Simulation summary

rhombohedral Ge₂Si₂C in R3m, no. 160 | DFT (r2SCAN) (remark: without LO-TO splitting) | highest phonon wavenumber at q = 0 (without LO–TO splitting): 780 cm⁻¹
MgTiCuZn in F-43m, +1% biaxial strain in the (110) plane | DFT-PBEsol | volume: 15.0 Å³ per atom
tetragonal RbCs₂TeF in P4/mmm, no. 123 | SevenNet-0 (machine-learned potential) | shear modulus (VRH average): 6.00 GPa | modulus of elasticity (Hill average): 15.91 GPa | elastic stiffness constant C11: 24.68 GPa | elastic stiffness constant C12: 10.23 GPa | elastic stiffness constant C13: 10.97 GPa | elastic stiffness constant C33: 23.07 GPa
rhombohedral BaB₂HfO₆ in R3̄, no. 148 | hybrid DFT (HSE06) | E_form: -3.09 eV atom⁻¹
orthorhombic ordered In₀.₂Al₀.₈P in Imm2, no. 44 | MACE-MPA-0 (machine-learned potential) | E_form: -0.54 eV atom⁻¹
B2 cobalt monosilicide, (001) plane strained biaxially by -0.75% | PET-OMat-S (machine-learned potential) | strain energy: 0.081 meV atom⁻¹ | mean in-plane stress (negative in compression): -0.105 GPa
monoclinic Y₂ZnSnN₄ in Pm, no. 6 | HSEsol | calculated band gap: 1.09 eV
trigonal Zr₂TaSiC₄ in P3m1, no. 156 | MACE-MPA-0 (machine-learned potential) | lowest optical-branch frequency at the BZ center (negative for an imaginary mode): 62.14 cm⁻¹
tetragonal ordered In₀.₅Al₀.₅Sb in P4̄m2, no. 115, (001) plane strained biaxially by +0.8% | PET-MAD-S 1.6+D3(BJ) (machine-learned potential) | volume: 31.8 Å³ per atom
hexagonal Cu₃Al in P6₃/mmc, no. 194 | MS-B86bl (remark: doubtful: it includes the strain energy of another functional's geometry) | E_form: -0.23 eV atom⁻¹ [experiment: Cu3Al (phase not stated): formation enthalpy = -16.8 kcal/mol, or -0.182 eV/atom (298 K)]
tetragonal Zr₂SiAsTe₂ in P4̄m2, no. 115 | rVV10 | volume: 24.1 Å³ per atom
Ru5Al2 in R-3m | DFT-PBEsol | lowest optical-branch frequency at the BZ center (negative for an imaginary mode): 107.3 cm⁻¹